{"formula": "ZrCaSrTe₄", "sg": "P2/m", "xc": "DFT-r2SCAN", "bulk modulus [GPa]": 29}
{"formula": "Ca₄SiO₂", "sg": "P4/nmm", "xc": "DFT-r2SCAN", "computed band gap [eV]": 0.3}
{"formula": "Co₃TiB", "sg": "P4/mbm", "xc": "DFT-r2SCAN", "volume [Å³ per atom]": 10}
{"formula": "Mg₄BAsSe₄", "sg": "Pca2₁", "case": "no spin", "xc": "r²SCAN+rVV10", "volume [Å³ per atom]": 20}
{"formula": "NpPd2Sb", "sg": "P4/mmm", "xc": "r²SCAN+rVV10", "computed band gap [eV]": 0.0}
{"formula": "Nb₂MgN₄", "sg": "P3", "xc": "DFT-r2SCAN", "largest atomic moment [μB]": 0.11, "magnetisation [T]": 0.01, "size of the spin polarisation at Fermi level [%]": 0.00, "lead of parallel spins over the best other order [meV per magnetic atom]": 5}
{"formula": "Tl2PoTe3", "sg": "R-3m", "xc": "DFT-r2SCAN", "volume [Å³ per atom]": 37}
{"formula": "tetragonal Fe2As", "sg": "P4/nmm", "xc": "OFR2", "density [g/cm³]": 7.93, "states at Fermi level [per eV per atom]": 0.71}
{"formula": "Fe₂Si₂O₇", "sg": "C2/m", "xc": "r²SCAN+U", "largest atomic moment [μB]": 4.01, "magnetisation [T]": 0.00, "lead of parallel spins over the best other order [meV per magnetic atom]": -38}
{"formula": "ZnBeBPN4", "sg": "I-4", "xc": "DFT-r2SCAN", "net moment [μB per atom]": 0.0}
{"formula": "WAuSe₃", "sg": "C2/m", "xc": "r²SCAN+rVV10", "volume [Å³ per atom]": 22}
{"formula": "MgSb4Te4", "sg": "R-3m", "case": "start: HSE06", "xc": "G0W0@HSE06 with spin-orbit coupling", "margin of the class by G0W0 [eV]": 0.16, "inversion energy by G0W0 (negative if inverted) [eV]": 0.16}
{"formula": "Au₂Ca₂O₃", "sg": "Ibam", "xc": "DFT-r2SCAN", "energy of formation [eV per atom]": -1.8}
{"formula": "FeLiP₂O₇", "sg": "P2₁/m", "xc": "r²SCAN+U", "energy of formation [eV per atom]": -2.2}
{"formula": "GaAu₃BaS₄", "sg": "P1̄", "xc": "DFT-r2SCAN", "energy of formation [eV per atom]": -0.8}
{"formula": "HgZnI2", "sg": "I-4m2", "xc": "DFT-r2SCAN", "shear modulus [GPa]": 6, "Young's modulus [GPa]": 15}
{"formula": "Mg2TiS4", "sg": "Cmmm", "xc": "DFT-r2SCAN", "energy of formation [eV per atom]": -1.6}
{"formula": "Ti₂GeO₂", "sg": "P6₃/mmc", "xc": "DFT-r2SCAN", "density [g/cm³]": 5.24, "energy above competing phases [meV/atom]": 171, "cohesive energy [eV/atom]": 5.91, "states at Fermi level [per eV per atom]": 0.36}
{"formula": "ZrGe7", "sg": "Cmcm", "xc": "DFT-r2SCAN", "energy of formation [eV per atom]": -0.2}
{"formula": "LaAsS", "sg": "Pnma", "xc": "r²SCAN+rVV10", "energy of formation [eV per atom]": -1.9}
{"formula": "Cu2CdO4", "sg": "Fd-3m", "xc": "r²SCAN+U", "density [g/cm³]": 6.40, "energy above competing phases [meV/atom]": 83}
{"formula": "MoMg₂Se₃", "sg": "P1̄", "xc": "r²SCAN+rVV10", "energy of formation [eV per atom]": -1.1}
{"formula": "SrCa2In2N4", "sg": "C2/m", "xc": "DFT-r2SCAN", "energy of formation [eV per atom]": -0.6}
{"formula": "Bi₂PoTe₂", "sg": "R3̄m", "case": "start: HSE06", "xc": "G0W0@HSE06 with spin-orbit coupling", "margin of the class by G0W0 [eV]": 0.21, "inversion energy by G0W0 (negative if inverted) [eV]": -0.74, "lasting inversion energy by G0W0 [eV]": -0.21}
{"formula": "Sn₄Fe₃V₃", "sg": "P3̄m1", "xc": "DFT-r2SCAN", "volume [Å³ per atom]": 17}
{"formula": "Sn₃Zn₁₁Ge₄Sb₂Te₁₀(001)", "sg": "I4̄m2", "xc": "r²SCAN+rVV10", "work function [eV]": 4.3}
{"formula": "Ir₃NiCo₂", "sg": "P6̄2m", "xc": "DFT-r2SCAN", "bulk modulus [GPa]": 288}
{"formula": "VSI", "sg": "P21/m", "case": "(001) surface", "xc": "r²SCAN+rVV10", "surface energy [J/m²]": 0.1}
{"formula": "GaV2O6", "sg": "Cm", "xc": "DFT-HSE06", "volume [Å³ per atom]": 15}
{"formula": "Ag₄Ca₃Si₃", "sg": "Cmcm", "xc": "DFT-r2SCAN", "net moment [μB per atom]": 0.0}
{"formula": "Al₂MnCaO₆", "sg": "C2", "xc": "r²SCAN+U", "volume [Å³ per atom]": 11}
{"formula": "MnHoPS", "sg": "P3m1", "xc": "r²SCAN+rVV10", "volume [Å³ per atom]": 22}